DFT (PBEsol) gives Mg3Y3Rh2Zn (No. 189) a formation energy of -0.48 eV per atom.

DFT (PBEsol) predicts that Mn2Fe2Pd5PtNi6 (Fmmm) has a magnetic moment of 1.17 μB per atom.

DFT (PBEsol) predicts that Sr3Ni3Ga4 (No. 160) (remark: doubtful: the average over energy may be far from the value at the Fermi level itself, and can even change the other way) has a density of states within about 0.4 eV of the Fermi level of 0.516 states/eV per atom.

HSE12s predicts that a (11-20)-oriented K4MgCdSn2 surface (No. 187) (13.0 Å slab) (remark: doubtful: the gap is so narrow that the bands may be crossed or inverted) has a calculated smallest direct gap of 0.146 eV.

DFT (PBEsol) gives AgZn2AlSe4 (No. 121) an elastic Debye temperature of 249.2 K.

HSE06 hybrid DFT predicts that a neutral Au interstitial in Sr8Pd5Au (I-4) (28-atom cell, from the pure elements) (remark: doubtful: it includes the strain energy of another functional's geometry) has a formation energy of -0.35 eV.

HSE12 gives PdPtPTe3 (C2/m) a calculated band gap of 0.00 eV.

Measurements on undoped AsSBr (phase not stated) find an optical gap of 2.67 eV (absorption edge). r2SCANh gives the Si_As defect in AsSBr (No. 11) (on 1 of 8 sublattice sites) (remark: doubtful) a calculated widest gap near the Fermi level of 1.231 eV.

r2SCAN meta-GGA gives the Pt_Rh defect in HfRhNi4 (No. 216) (on 1 of 4 sublattice sites) a lattice constant a of 6.679 Å, a mean distance from the doped site to its 16 nearest neighbours of 2.808 Å and a change in volume per atom of 0.304 %.

PET-OMat-S (machine-learned potential) predicts that a neutral Cu-on-Co antisite in Y5Co2Cu (Fmmm) (32-atom cell, from the pure elements) has a formation energy of 0.18 eV.

r2SCAN+SOC predicts that the Y_Sc defect (site 2 of 2) in Sc6PTe3Se2 (No. 12) (on 1 of 18 sublattice sites) has a density of states within about 0.4 eV of the Fermi level of 0.452 states/eV per atom.

DFT (PBEsol) gives a (10-10)-oriented Ag2Cr2TiSe6 surface (No. 162) (10.8 Å slab) (remark: doubtful: differences from other cells or methods may come from unequal k-meshes, smearings or other settings) a spin polarisation near the Fermi level of 97.68 %.